crystal  space group  functional  electron effective mass along b [mₑ]  m_e* at 7° from c [mₑ]
RbKCoO3  P21/m  r²SCAN+U  0.96  24